Relaxed structures from a DFT study of Y at the Σ7 (21-30)[0001] symmetric tilt grain boundary in hcp Ru

They can include metastable forms and reference structures, such as a clean host or a free molecule. Learned potentials proposed many of the starting structures, and made any amorphous part.

A periodic cell (Ru95Y), relaxed in r2SCAN:
96
Lattice="10.8164 0 0 -5.4082 9.3673 0 0 0 12.787" pbc="T T T"
Ru 5.406 1.547 1.064
Y -0.002 1.561 1.064
Ru 2.792 1.564 1.064
Ru 8.021 1.564 1.065
Ru 4.048 3.899 1.064
Ru 6.764 3.899 1.064
Ru -1.402 3.978 1.064
Ru 1.398 3.978 1.065
Ru -0.002 6.233 1.064
Ru -2.695 6.251 1.064
Ru 2.69 6.251 1.064
Ru 5.407 6.251 1.064
Ru -4.018 8.508 1.064
Ru 4.013 8.508 1.065
Ru -1.363 8.591 1.064
Ru 1.36 8.591 1.064
Ru 4.058 0.781 3.213
Ru 6.755 0.781 3.214
Ru 2.687 3.114 3.193
Ru 5.406 3.122 3.197
Ru 8.124 3.114 3.192
Ru -1.357 5.467 3.213
Ru 1.352 5.467 3.213
Ru 4.054 5.464 3.197
Ru 6.758 5.464 3.197
Ru -2.705 7.802 3.212
Ru -0.003 7.806 3.198
Ru 2.701 7.803 3.213
Ru 5.406 7.82 3.193
Ru 1.399 0.751 3.284
Ru 9.412 0.751 3.284
Ru -0.002 3.18 3.283
Ru -0.002 1.561 5.327
Ru 2.717 1.573 5.349
Ru 5.406 1.565 5.332
Ru 8.096 1.573 5.349
Ru -1.371 3.91 5.348
Ru 1.367 3.91 5.348
Ru 4.053 3.902 5.324
Ru 6.76 3.902 5.324
Ru -2.709 6.243 5.332
Ru -0.002 6.248 5.328
Ru 2.704 6.243 5.332
Ru 5.407 6.246 5.324
Ru -4.06 8.568 5.348
Ru -1.352 8.585 5.327
Ru 1.348 8.585 5.328
Ru 4.057 8.568 5.348
Ru 1.352 0.779 7.458
Ru 4.061 0.777 7.458
Ru 6.752 0.777 7.458
Ru 9.461 0.779 7.457
Ru -0.002 3.125 7.458
Ru 2.704 3.124 7.457
Ru 5.407 3.126 7.458
Ru 8.107 3.124 7.457
Ru -1.355 5.471 7.457
Ru 1.351 5.472 7.458
Ru 4.057 5.463 7.457
Ru 6.756 5.463 7.457
Ru -2.699 7.802 7.457
Ru -0.003 7.806 7.458
Ru 2.695 7.802 7.457
Ru 5.406 7.801 7.458
Ru -0.002 1.561 9.589
Ru 2.717 1.572 9.566
Ru 5.406 1.565 9.583
Ru 8.096 1.572 9.567
Ru -1.371 3.91 9.567
Ru 1.367 3.91 9.568
Ru 4.053 3.902 9.591
Ru 6.76 3.902 9.592
Ru -2.709 6.242 9.583
Ru -0.002 6.248 9.587
Ru 2.705 6.243 9.583
Ru 5.407 6.245 9.591
Ru -4.061 8.567 9.567
Ru -1.351 8.585 9.588
Ru 1.348 8.584 9.588
Ru 4.057 8.568 9.567
Ru 1.399 0.751 11.631
Ru 9.413 0.751 11.632
Ru -0.003 3.18 11.632
Ru 4.058 0.781 11.702
Ru 6.754 0.781 11.702
Ru 2.687 3.114 11.722
Ru 5.406 3.122 11.718
Ru 8.124 3.114 11.723
Ru -1.356 5.467 11.702
Ru 1.352 5.466 11.702
Ru 4.054 5.464 11.718
Ru 6.758 5.464 11.718
Ru -2.705 7.802 11.702
Ru -0.002 7.806 11.717
Ru 2.702 7.803 11.702
Ru 5.405 7.82 11.722

A periodic cell (Ru96Y), relaxed in r2SCAN:
97
Lattice="10.8164 0 0 -5.4082 9.3673 0 0 0 12.787" pbc="T T T"
Ru 8.203 1.315 1.127
Ru 1.417 3.645 1.112
Ru -1.265 3.659 1.125
Ru -2.618 5.991 1.131
Ru 0.086 6.003 1.085
Ru 2.784 6.027 1.119
Ru 5.496 5.995 1.127
Ru 1.446 8.341 1.117
Ru 4.165 8.348 1.093
Ru -1.274 8.364 1.1
Ru 5.512 1.207 1.234
Ru 0.051 1.345 1.172
Ru 2.85 1.355 1.198
Ru 6.948 3.716 1.228
Ru -3.971 8.294 1.17
Ru 3.967 3.768 1.298
Ru 1.442 0.536 3.219
Ru 9.555 0.521 3.243
Ru 0.092 2.896 3.249
Ru 5.495 2.887 3.246
Ru -1.249 5.226 3.224
Ru 1.432 5.227 3.229
Ru -2.599 7.558 3.237
Ru 0.091 7.556 3.214
Ru 2.801 7.567 3.225
Ru 5.486 7.562 3.247
Ru 4.144 0.515 3.272
Ru 6.873 0.521 3.267
Ru 2.758 2.887 3.294
Ru 8.223 2.873 3.261
Ru 6.853 5.243 3.258
Ru 4.141 5.264 3.283
Ru 0.095 1.313 5.346
Ru 2.762 1.337 5.319
Ru 8.226 1.316 5.316
Ru -2.583 6.005 5.342
Ru 5.482 6.013 5.335
Ru -3.964 8.342 5.342
Ru -1.255 8.308 5.334
Ru 1.452 8.31 5.346
Ru 4.156 8.341 5.347
Ru 5.515 1.32 5.359
Ru -1.24 3.676 5.352
Ru 1.443 3.675 5.364
Ru 4.164 3.657 5.373
Ru 6.858 3.654 5.361
Ru 0.098 6.004 5.353
Ru 2.787 6.002 5.363
Ru 4.046 0.495 7.313
Ru 6.965 0.484 7.371
Ru 9.549 0.526 7.444
Ru 8.288 2.826 7.397
Ru 6.842 5.316 7.363
Ru -2.591 7.553 7.439
Ru 1.447 0.537 7.472
Ru 0.124 2.888 7.451
Ru 2.796 2.886 7.453
Ru 5.526 2.865 7.51
Ru -1.239 5.232 7.479
Ru 1.446 5.224 7.498
Ru 4.161 5.224 7.466
Ru 2.826 7.541 7.47
Ru 0.092 7.556 7.492
Ru 5.487 7.553 7.459
Ru 5.421 0.722 9.242
Ru 7.231 3.964 9.306
Ru 0.042 1.342 9.524
Ru 2.874 1.341 9.517
Ru 4.027 3.733 9.537
Ru -3.957 8.272 9.53
Ru 8.244 1.282 9.598
Ru -1.168 3.636 9.594
Ru 1.468 3.622 9.628
Ru 0.107 5.99 9.625
Ru 2.828 5.994 9.619
Ru 5.514 5.978 9.608
Ru -2.587 6.1 9.646
Ru 1.555 8.253 9.627
Ru 4.159 8.354 9.629
Ru -1.405 8.266 9.691
Ru 5.967 2.518 10.34
Y 1.477 0.55 11.736
Ru 6.892 0.495 11.803
Ru 9.492 0.529 11.772
Ru 4.268 0.556 11.756
Ru 8.238 2.869 11.78
Ru 0.053 2.96 11.765
Ru 2.819 2.977 11.776
Ru -1.277 5.205 11.759
Ru 1.45 5.214 11.754
Ru 4.141 5.224 11.769
Ru 6.855 5.2 11.764
Ru -2.586 7.486 11.813
Ru 5.458 7.478 11.762
Ru 0.095 7.566 11.758
Ru 2.804 7.561 11.772
Ru 5.357 2.97 12.373

A periodic cell (Ru96), relaxed in r2SCAN:
96
Lattice="10.8164 0 0 -5.4082 9.3673 0 0 0 12.787" pbc="T T T"
Ru 0.134 1.337 1.099
Ru 2.784 1.32 1.089
Ru 5.54 1.348 1.129
Ru 8.235 1.351 1.146
Ru -1.233 3.686 1.129
Ru 1.447 3.697 1.093
Ru 4.205 3.724 1.11
Ru -2.58 6 1.133
Ru 0.123 6.01 1.127
Ru 2.828 6.035 1.131
Ru 5.529 6.026 1.13
Ru -3.945 8.403 1.074
Ru -1.235 8.364 1.113
Ru 1.487 8.365 1.142
Ru 4.181 8.365 1.122
Ru 6.9 3.692 1.153
Ru 1.393 0.509 3.146
Ru 2.848 3.039 3.095
Ru 4.17 0.554 3.216
Ru 9.577 0.559 3.241
Ru 0.114 2.905 3.237
Ru 1.47 5.248 3.233
Ru -2.619 7.567 3.207
Ru 0.153 7.57 3.194
Ru 5.543 7.59 3.239
Ru 6.867 0.552 3.258
Ru 5.52 2.903 3.257
Ru 8.234 2.906 3.271
Ru -1.232 5.229 3.259
Ru 6.869 5.239 3.264
Ru 4.183 5.259 3.259
Ru 2.835 7.585 3.26
Ru 2.558 1.612 4.967
Ru -1.181 8.141 5.216
Ru 5.543 1.351 5.346
Ru 0.083 1.319 5.384
Ru 8.228 1.333 5.357
Ru -1.236 3.67 5.397
Ru 1.45 3.742 5.407
Ru 4.174 3.676 5.393
Ru 6.862 3.66 5.391
Ru -2.597 5.989 5.375
Ru 0.142 5.994 5.381
Ru 2.818 6.007 5.4
Ru 5.527 6.029 5.398
Ru -3.952 8.348 5.388
Ru 1.459 8.343 5.375
Ru 4.201 8.366 5.388
Ru 3.408 0.448 6.605
Ru 7.006 0.552 7.443
Ru 9.575 0.569 7.534
Ru 0.123 2.866 7.547
Ru 5.533 2.912 7.52
Ru 8.227 2.875 7.52
Ru -1.233 5.245 7.524
Ru 1.476 5.206 7.544
Ru 4.174 5.21 7.524
Ru 6.882 5.222 7.514
Ru 0.127 7.503 7.512
Ru 2.83 7.574 7.517
Ru 2.831 2.883 7.579
Ru -2.605 7.489 7.559
Ru 5.517 7.563 7.55
Ru 1.292 0.524 7.672
Ru 4.728 0.449 8.262
Ru 2.826 6.029 9.643
Ru 0.139 1.335 9.736
Ru 8.261 1.338 9.683
Ru -1.232 3.68 9.657
Ru 1.49 3.654 9.675
Ru 4.19 3.684 9.665
Ru 6.899 3.724 9.664
Ru -2.595 6.003 9.681
Ru 0.134 5.995 9.668
Ru 5.528 6.001 9.656
Ru -3.937 8.367 9.697
Ru 1.464 8.37 9.654
Ru 4.162 8.362 9.67
Ru 2.737 1.316 9.781
Ru -1.285 8.173 9.825
Ru 5.747 1.547 9.946
Ru 4.181 0.557 11.798
Ru 9.603 0.552 11.8
Ru 0.127 2.907 11.786
Ru 2.832 2.904 11.805
Ru 8.241 2.913 11.804
Ru -1.227 5.233 11.79
Ru 1.487 5.244 11.78
Ru 6.886 5.248 11.81
Ru 4.176 5.262 11.79
Ru -2.621 7.581 11.845
Ru 0.15 7.563 11.82
Ru 2.816 7.588 11.789
Ru 5.517 7.58 11.785
Ru 6.949 0.53 11.851
Ru 5.539 2.997 11.876

A periodic cell (Ru107Y), relaxed in r2SCAN with the first 16 atoms held:
108
Lattice="4.2623 7.1544 0 -4.2623 7.1544 0 0 0 24.4834" pbc="T T T"
Ru 1.066 2.713 0.559
Ru -1.065 4.311 0.594
Ru 1.066 9.867 0.559
Ru -1.065 11.465 0.594
Ru -3.196 7.284 0.99
Ru 1.066 7.285 0.99
Ru -1.065 8.839 1.774
Ru 3.197 8.84 1.774
Ru 1.066 2.329 22.514
Ru 1.066 9.484 22.514
Ru -1.065 6.449 23.426
Ru 3.197 6.448 23.426
Ru 1.066 4.989 23.677
Ru 1.066 12.144 23.677
Ru -1.065 8.812 23.876
Ru 3.197 8.812 23.876
Ru 1.066 4.818 2.056
Ru 1.066 11.972 2.056
Ru -1.065 6.302 2.324
Ru 3.197 6.302 2.327
Ru 1.066 2.24 3.116
Ru 1.066 9.394 3.116
Ru -1.065 3.79 3.286
Ru -1.066 10.944 3.286
Ru -3.196 6.852 3.814
Ru 1.066 6.851 3.814
Ru -1.065 8.368 4.269
Ru 3.198 8.364 4.268
Ru 1.067 4.302 4.754
Ru 1.065 11.457 4.754
Ru -1.065 5.842 5.011
Ru 3.197 5.842 5.016
Ru -3.196 8.892 5.708
Ru 1.067 8.891 5.708
Ru -1.065 3.272 5.946
Ru -1.065 10.423 5.959
Ru -3.198 6.355 6.495
Ru 1.067 6.355 6.495
Ru -1.065 7.881 6.886
Ru 3.197 7.879 6.878
Ru 1.068 3.796 7.411
Ru 1.063 10.951 7.411
Ru -1.065 5.331 7.641
Ru -1.065 12.483 7.653
Ru -3.198 8.405 8.357
Ru 1.067 8.405 8.357
Ru -1.065 2.782 8.633
Ru -1.065 9.934 8.636
Ru -3.206 5.849 9.086
Ru 1.077 5.849 9.086
Ru -1.066 7.35 9.476
Ru 3.197 7.363 9.492
Ru 1.095 3.289 10.104
Ru 1.037 10.444 10.104
Ru -1.066 4.817 10.226
Ru -1.066 12.007 10.292
Ru -3.125 7.848 11.031
Ru 0.995 7.849 11.031
Ru -1.065 2.312 11.225
Ru -1.066 9.355 11.405
Ru -3.141 5.477 11.623
Ru 1.008 5.479 11.623
Ru 1.023 2.773 12.829
Ru -1.065 4.42 12.801
Ru 1.109 9.927 12.828
Ru -1.065 11.547 12.813
Y 3.197 7.188 12.891
Ru -1.066 6.99 13.278
Ru -3.143 5.438 14.026
Ru 1.014 5.438 14.026
Ru -1.064 9.492 14.325
Ru -1.065 2.389 14.441
Ru -3.134 7.969 14.686
Ru 1.003 7.968 14.686
Ru -1.065 4.896 15.412
Ru -1.065 12.073 15.377
Ru 1.085 3.366 15.582
Ru 1.047 10.521 15.583
Ru -1.065 7.44 16.147
Ru 3.197 7.441 16.18
Ru -3.197 5.942 16.545
Ru 1.067 5.941 16.546
Ru -1.065 2.85 17.046
Ru -1.065 10.015 17.044
Ru -3.193 8.47 17.315
Ru 1.063 8.47 17.315
Ru -1.065 5.427 18.009
Ru 3.197 5.422 18.003
Ru 1.066 3.888 18.257
Ru 1.067 11.042 18.256
Ru -1.066 7.962 18.789
Ru 3.197 7.962 18.784
Ru -3.195 6.44 19.185
Ru 1.065 6.44 19.185
Ru -1.065 3.367 19.721
Ru -1.066 10.517 19.71
Ru 1.065 1.834 19.935
Ru 1.067 8.989 19.935
Ru -1.065 5.911 20.66
Ru 3.197 5.91 20.658
Ru 1.068 4.385 20.933
Ru 1.064 11.54 20.933
Ru -1.064 8.47 21.363
Ru 3.197 8.465 21.363
Ru -3.197 6.956 21.809
Ru 1.066 6.957 21.81
Ru -1.065 3.9 22.409
Ru -1.065 11.054 22.409

A periodic cell (Ru108Y), relaxed in r2SCAN with the first 16 atoms held:
109
Lattice="4.2623 7.1544 0 -4.2623 7.1544 0 0 0 24.4834" pbc="T T T"
Ru 1.066 2.713 0.559
Ru -1.065 4.311 0.594
Ru 1.066 9.867 0.559
Ru -1.065 11.465 0.594
Ru -3.196 7.284 0.99
Ru 1.066 7.285 0.99
Ru -1.065 8.839 1.774
Ru 3.197 8.84 1.774
Ru 1.066 2.329 22.514
Ru 1.066 9.484 22.514
Ru -1.065 6.449 23.426
Ru 3.197 6.448 23.426
Ru 1.066 4.989 23.677
Ru 1.066 12.144 23.677
Ru -1.065 8.812 23.876
Ru 3.197 8.812 23.876
Ru 1.066 4.824 2.037
Ru 1.066 11.978 2.037
Ru -1.065 6.305 2.305
Ru 3.197 6.305 2.304
Ru 1.066 2.25 3.093
Ru 1.066 9.405 3.093
Ru -1.065 3.799 3.26
Ru -1.065 10.954 3.261
Ru -3.196 6.862 3.783
Ru 1.066 6.862 3.783
Ru -1.065 8.376 4.237
Ru 3.197 8.374 4.24
Ru 1.065 4.316 4.715
Ru 1.068 11.47 4.715
Ru -1.065 5.85 4.98
Ru 3.198 5.851 4.978
Ru -3.197 8.911 5.658
Ru 1.068 8.911 5.657
Ru -1.065 3.286 5.907
Ru -1.065 10.444 5.907
Ru -3.196 6.369 6.454
Ru 1.066 6.369 6.454
Ru -1.065 7.887 6.808
Ru 3.197 7.885 6.823
Ru 1.064 3.816 7.363
Ru 1.067 10.97 7.363
Ru -1.065 5.35 7.623
Ru -1.065 12.505 7.614
Ru -3.197 8.415 8.243
Ru 1.066 8.416 8.243
Ru -1.065 2.785 8.572
Ru -1.065 9.951 8.576
Ru -3.213 5.888 9.069
Ru 1.083 5.888 9.069
Ru -1.066 7.368 9.381
Ru 3.197 7.379 9.423
Ru 1.059 3.308 10.004
Ru 1.073 10.462 10.003
Ru -1.066 4.815 10.2
Ru -1.065 11.999 10.2
Ru -3.118 7.959 10.81
Ru 0.988 7.957 10.809
Ru -1.066 2.283 11.246
Ru -1.065 9.573 11.217
Ru -3.153 5.352 11.592
Ru 1.023 5.352 11.592
Ru 0.055 0.136 12.829
Ru 1.077 2.796 12.826
Ru -1.065 4.37 12.826
Y -1.065 7.201 12.833
Ru 2.077 7.29 12.831
Ru 1.055 9.95 12.828
Ru -1.065 11.709 12.826
Ru -3.15 5.367 14.062
Ru 1.019 5.366 14.062
Ru -1.064 2.305 14.411
Ru -1.065 9.599 14.441
Ru -3.119 7.99 14.842
Ru 0.988 7.992 14.842
Ru -1.065 4.853 15.459
Ru -1.065 12.038 15.457
Ru 1.06 3.343 15.66
Ru 1.072 10.498 15.659
Ru 3.197 7.421 16.23
Ru -1.065 7.412 16.271
Ru -3.213 5.93 16.583
Ru 1.082 5.93 16.583
Ru -1.065 2.83 17.087
Ru -1.065 9.997 17.083
Ru -3.196 8.461 17.405
Ru 1.067 8.46 17.405
Ru -1.065 5.413 18.04
Ru 3.197 5.414 18.049
Ru 1.065 3.876 18.294
Ru 1.068 11.031 18.294
Ru -1.065 7.945 18.839
Ru 3.197 7.942 18.825
Ru -3.195 6.429 19.22
Ru 1.065 6.43 19.22
Ru -1.065 3.356 19.752
Ru -1.065 10.514 19.752
Ru 1.065 1.825 19.973
Ru 1.067 8.979 19.973
Ru -1.065 5.901 20.688
Ru 3.197 5.903 20.689
Ru 1.065 4.384 20.961
Ru 1.067 11.538 20.961
Ru -1.065 8.459 21.389
Ru 3.197 8.457 21.387
Ru -3.195 6.954 21.831
Ru 1.065 6.954 21.832
Ru -1.065 3.893 22.424
Ru -1.065 11.048 22.423

A periodic cell (Ru107Y), relaxed in r2SCAN with the first 16 atoms held:
108
Lattice="4.2623 7.1544 0 -4.2623 7.1544 0 0 0 24.4834" pbc="T T T"
Ru 1.066 2.713 0.559
Ru -1.065 4.311 0.594
Ru 1.066 9.867 0.559
Ru -1.065 11.465 0.594
Ru -3.196 7.284 0.99
Ru 1.066 7.285 0.99
Ru -1.065 8.839 1.774
Ru 3.197 8.84 1.774
Ru 1.066 2.329 22.514
Ru 1.066 9.484 22.514
Ru -1.065 6.449 23.426
Ru 3.197 6.448 23.426
Ru 1.066 4.989 23.677
Ru 1.066 12.144 23.677
Ru -1.065 8.812 23.876
Ru 3.197 8.812 23.876
Ru 1.064 4.782 2.066
Ru 1.068 11.936 2.066
Ru -1.065 6.266 2.334
Ru 3.197 6.266 2.332
Ru 1.066 2.155 3.115
Ru 1.066 9.309 3.115
Ru -1.065 3.72 3.287
Ru -1.065 10.881 3.276
Ru -3.198 6.76 3.825
Ru 1.068 6.76 3.825
Ru -1.065 8.256 4.267
Ru 3.198 8.259 4.265
Ru 1.067 4.177 4.763
Ru 1.065 11.331 4.763
Ru -1.065 5.722 5.008
Ru 3.197 5.725 5.004
Ru -3.199 8.739 5.72
Ru 1.069 8.739 5.72
Ru -1.065 3.129 5.982
Ru -1.065 10.27 5.98
Ru -3.192 6.2 6.476
Ru 1.063 6.2 6.475
Ru -1.065 7.688 6.839
Ru 3.197 7.679 6.865
Ru 1.049 3.606 7.443
Ru 1.083 10.761 7.443
Ru -1.065 5.162 7.646
Ru -1.065 12.297 7.611
Ru -3.262 8.163 8.322
Ru 1.131 8.162 8.321
Ru -1.065 9.728 8.576
Ru -1.066 2.521 8.672
Ru -3.261 5.628 9.019
Ru 1.131 5.627 9.019
Ru 3.197 7.156 9.726
Y -1.065 7.279 10.08
Ru 1.115 2.852 10.21
Ru -1.064 4.486 10.208
Ru 1.017 10.007 10.21
Ru -1.064 11.695 10.236
Ru -3.224 5.438 11.431
Ru 1.095 5.439 11.431
Ru -1.064 2.194 11.592
Ru -1.065 9.432 11.782
Ru -3.272 7.812 11.943
Ru 1.142 7.813 11.942
Ru -1.065 4.716 12.748
Ru -1.065 11.838 12.802
Ru 1.039 3.171 12.917
Ru 1.094 10.326 12.917
Ru -1.065 7.234 13.502
Ru 3.197 7.209 13.522
Ru -3.186 5.695 13.954
Ru 1.055 5.695 13.954
Ru -1.065 2.614 14.367
Ru -1.064 9.772 14.378
Ru -3.197 8.243 14.651
Ru 1.068 8.243 14.651
Ru -1.065 5.133 15.367
Ru -1.065 12.294 15.376
Ru 1.064 3.603 15.612
Ru 1.069 10.757 15.612
Ru -1.065 7.678 16.132
Ru 3.197 7.68 16.127
Ru -3.194 6.14 16.523
Ru 1.065 6.14 16.523
Ru -1.065 3.037 17.062
Ru -1.065 10.192 17.074
Ru -3.196 8.657 17.328
Ru 1.066 8.656 17.328
Ru -1.065 5.584 17.989
Ru 3.197 5.583 17.994
Ru 1.065 4.05 18.257
Ru 1.067 11.205 18.257
Ru -1.066 8.099 18.786
Ru 3.197 8.1 18.787
Ru -3.196 6.563 19.192
Ru 1.066 6.563 19.192
Ru -1.065 3.487 19.707
Ru -1.065 10.642 19.706
Ru 1.066 1.957 19.93
Ru 1.066 9.112 19.93
Ru -1.065 5.989 20.667
Ru 3.197 5.989 20.668
Ru 1.067 4.459 20.949
Ru 1.066 11.613 20.949
Ru -1.065 8.547 21.349
Ru 3.197 8.547 21.348
Ru -3.196 7.011 21.815
Ru 1.066 7.012 21.815
Ru -1.065 3.924 22.412
Ru -1.065 11.078 22.413

A periodic cell (Ru107Y), relaxed in r2SCAN with the first 16 atoms held:
108
Lattice="4.2623 7.1544 0 -4.2623 7.1544 0 0 0 24.4834" pbc="T T T"
Ru 1.066 2.713 0.559
Ru -1.065 4.311 0.594
Ru 1.066 9.867 0.559
Ru -1.065 11.465 0.594
Ru -3.196 7.284 0.99
Ru 1.066 7.285 0.99
Ru -1.065 8.839 1.774
Ru 3.197 8.84 1.774
Ru 1.066 2.329 22.514
Ru 1.066 9.484 22.514
Ru -1.065 6.449 23.426
Ru 3.197 6.448 23.426
Ru 1.066 4.989 23.677
Ru 1.066 12.144 23.677
Ru -1.065 8.812 23.876
Ru 3.197 8.812 23.876
Ru 1.066 4.807 2.065
Ru 1.066 11.962 2.064
Ru -1.064 6.294 2.333
Ru 3.196 6.294 2.333
Ru 1.066 2.219 3.123
Ru 1.066 9.374 3.119
Ru -1.065 3.77 3.294
Ru -1.066 10.924 3.294
Ru -3.196 6.83 3.819
Ru 1.066 6.83 3.825
Ru -1.064 8.343 4.275
Ru 3.197 8.343 4.275
Ru 1.066 4.274 4.759
Ru 1.066 11.426 4.758
Ru -1.065 5.812 5.02
Ru 3.198 5.812 5.019
Ru -3.196 8.852 5.728
Ru 1.066 8.855 5.723
Ru -1.065 3.236 5.967
Ru -1.064 10.39 5.967
Ru -3.197 6.317 6.503
Ru 1.066 6.315 6.505
Ru -1.067 7.829 6.897
Ru 3.199 7.829 6.897
Ru 1.066 3.757 7.429
Ru 1.066 10.909 7.431
Ru -1.069 5.289 7.659
Ru -1.06 12.443 7.659
Ru -3.196 8.351 8.354
Ru 1.066 8.357 8.352
Ru -1.054 2.709 8.658
Ru -1.076 9.864 8.658
Ru -3.196 5.806 9.104
Ru 1.066 5.771 9.094
Ru -1.004 7.324 9.533
Ru 3.136 7.324 9.533
Ru 1.066 3.258 10.107
Ru 1.066 10.337 10.074
Ru -1.052 4.761 10.243
Ru -1.079 11.917 10.243
Ru 1.066 7.912 11.225
Ru -1.133 2.283 11.407
Ru -0.997 9.439 11.406
Y -3.194 7.774 11.484
Ru 1.065 5.511 11.626
Ru 1.066 12.382 11.586
Ru -1.057 4.498 12.831
Ru -1.073 11.653 12.832
Ru 1.066 3.017 12.913
Ru 1.066 10.036 12.868
Ru -0.929 7.052 13.305
Ru 3.057 7.055 13.297
Ru 1.067 5.473 14.04
Ru -3.197 5.562 13.982
Ru -1.056 2.393 14.337
Ru -1.074 9.547 14.337
Ru -3.197 8.052 14.617
Ru 1.066 8.07 14.653
Ru -1.08 4.967 15.387
Ru -1.051 12.121 15.389
Ru 1.066 3.42 15.595
Ru 1.066 10.585 15.567
Ru -1.067 7.505 16.107
Ru 3.199 7.504 16.107
Ru -3.195 5.989 16.545
Ru 1.066 5.985 16.541
Ru -1.067 2.898 17.038
Ru -1.062 10.052 17.038
Ru -3.196 8.513 17.304
Ru 1.066 8.514 17.297
Ru -1.065 5.462 17.999
Ru 3.197 5.462 17.998
Ru 1.066 11.082 18.246
Ru 1.066 3.93 18.252
Ru -1.064 7.993 18.774
Ru 3.196 7.993 18.774
Ru -3.196 6.467 19.18
Ru 1.066 6.471 19.182
Ru -1.066 3.391 19.701
Ru -1.065 10.546 19.701
Ru 1.066 1.859 19.921
Ru 1.066 9.017 19.924
Ru -1.065 5.929 20.655
Ru 3.197 5.929 20.655
Ru 1.066 4.401 20.931
Ru 1.066 11.556 20.93
Ru -1.065 8.489 21.353
Ru 3.198 8.488 21.353
Ru -3.196 6.97 21.805
Ru 1.066 6.97 21.806
Ru -1.065 3.906 22.408
Ru -1.065 11.06 22.408

A periodic cell (Ru107Y), relaxed in r2SCAN with the first 16 atoms held:
108
Lattice="4.2623 7.1544 0 -4.2623 7.1544 0 0 0 24.4834" pbc="T T T"
Ru 1.066 2.713 0.559
Ru -1.065 4.311 0.594
Ru 1.066 9.867 0.559
Ru -1.065 11.465 0.594
Ru -3.196 7.284 0.99
Ru 1.066 7.285 0.99
Ru -1.065 8.839 1.774
Ru 3.197 8.84 1.774
Ru 1.066 2.329 22.514
Ru 1.066 9.484 22.514
Ru -1.065 6.449 23.426
Ru 3.197 6.448 23.426
Ru 1.066 4.989 23.677
Ru 1.066 12.144 23.677
Ru -1.065 8.812 23.876
Ru 3.197 8.812 23.876
Ru 1.066 4.829 2.058
Ru 1.066 11.983 2.058
Ru -1.066 6.315 2.327
Ru 3.198 6.314 2.327
Ru 1.066 2.271 3.119
Ru 1.066 9.424 3.12
Ru -1.065 3.813 3.287
Ru -1.065 10.967 3.287
Ru -3.196 6.884 3.817
Ru 1.067 6.884 3.815
Ru -1.065 8.408 4.282
Ru 3.198 8.408 4.282
Ru 1.066 4.343 4.756
Ru 1.066 11.498 4.756
Ru -1.065 5.882 5.021
Ru 3.197 5.882 5.021
Ru 1.066 1.795 5.721
Ru 1.066 8.953 5.717
Ru -1.066 3.327 5.968
Ru -1.064 10.482 5.968
Ru -3.197 6.41 6.504
Ru 1.066 6.415 6.501
Ru -1.064 7.938 6.883
Ru 3.196 7.938 6.883
Ru 1.066 3.871 7.417
Ru 1.066 11.024 7.422
Ru -1.064 5.403 7.673
Ru 3.197 5.402 7.673
Ru -3.196 8.468 8.356
Ru 1.066 8.469 8.364
Ru -1.067 2.851 8.63
Ru -1.063 10.005 8.63
Ru -3.197 5.949 9.116
Ru 1.066 5.945 9.12
Ru -1.067 7.466 9.56
Ru 3.198 7.467 9.56
Ru 1.066 3.378 10.074
Ru 1.066 10.544 10.1
Ru -1.08 4.926 10.274
Ru -1.051 12.082 10.276
Ru -3.196 8.026 11.049
Ru 1.066 8.046 11.018
Ru -1.055 2.366 11.336
Ru -1.075 9.521 11.336
Ru 1.065 5.446 11.617
Ru -3.196 5.531 11.67
Ru -0.929 7.032 12.368
Ru 3.065 7.028 12.359
Ru 1.066 3.017 12.758
Ru -1.06 4.489 12.832
Ru 1.066 10.032 12.801
Ru -1.07 11.643 12.833
Ru 1.066 5.54 14.022
Ru 1.066 12.414 14.066
Y -3.199 7.806 14.176
Ru -1.138 2.322 14.292
Ru -0.992 9.474 14.29
Ru 1.067 7.932 14.486
Ru -1.052 4.831 15.422
Ru -1.079 11.985 15.422
Ru 1.066 3.322 15.568
Ru 1.065 10.409 15.608
Ru -1.009 7.395 16.148
Ru 3.141 7.395 16.149
Ru 1.066 5.847 16.562
Ru -3.196 5.874 16.556
Ru -1.054 2.787 17.017
Ru -1.076 9.941 17.017
Ru -3.196 8.426 17.313
Ru 1.066 8.429 17.314
Ru -1.068 5.379 18.015
Ru 3.2 5.379 18.015
Ru 1.066 3.844 18.244
Ru 1.066 10.996 18.242
Ru -1.067 7.913 18.767
Ru 3.199 7.913 18.767
Ru -3.196 6.403 19.183
Ru 1.066 6.402 19.184
Ru -1.066 3.329 19.706
Ru -1.065 10.483 19.707
Ru 1.066 1.788 19.918
Ru 1.066 8.946 19.923
Ru -1.066 5.885 20.659
Ru 3.197 5.885 20.658
Ru 1.066 4.365 20.932
Ru 1.066 11.517 20.933
Ru -1.065 8.451 21.362
Ru 3.198 8.451 21.362
Ru -3.196 6.939 21.808
Ru 1.066 6.941 21.806
Ru -1.064 3.887 22.406
Ru -1.066 11.042 22.407
